First-principles data

According to r2SCAN, pyrochlore Ca₂Nb₂O₇ has a net magnetization of 0.00 μ_B/atom. According to PBE0, cubic K₂SiF₆ has a net magnetization of 0.00 μ_B/atom.